Calculated properties

1. ZnSiO$_3$ (Amm2, no. 38): DFT-PBEsol mass per unit volume 3.598 g/cm³, average nearest-neighbor distance 1.706 angstrom, cell parameter a 2.890 angstrom, b-axis length 5.430 angstrom, lattice parameter c 8.321 angstrom, mean Si-site bond distance (CN = 4) 1.659 angstrom; vs observed: ZnSiO3 (amorphous): density = 3.86 g/cm³ (glass)
2. Ba$_2$SnTe$_3$ (P-3m1, no. 164): mBEEF computed band-gap energy 1.7 eV